Computed values

t-HfO2(100) on Rh2S3(010) by r²SCAN+rVV10 => work of separation per unit area 0.71 J/m^2, shortest nearest-neighbour distance across the interface 2.57 Å, interface dipole (ID) -0.06 eV